hexagonal ordered Hf0.5Zr0.5N (No. 187); PBE (remark: doubtful: it includes the strain energy of another functional's geometry); formation enthalpy: -1.71 eV atom⁻¹